Simulation summary

Calculations on the (11-20) facet of rhombohedral Ga2Al3Sb4As in R3m, no. 160 (4.3 Å thick film) with PBEsol+D3(BJ) yield a VBM depth below vacuum of 5.0 eV.
Calculations on the (11-20) surface of O3-type NaCrS2 in R-3m (3.5 Å film) with r2SCAN yield a surface energy of 0.7 J/m2.
With LDA, we obtain for the (010) facet of MnP-type nickel germanide (5.2 Å thick film) an average DOS within approximately ±0.4 eV of the Fermi level of 0.526 states/eV per atom.
Calculations on the (111) facet of cubic Al3Zn in Pm-3m, no. 221 (11.6 Å thick film) with PBEsol yield a work function Φ of 4.1 eV.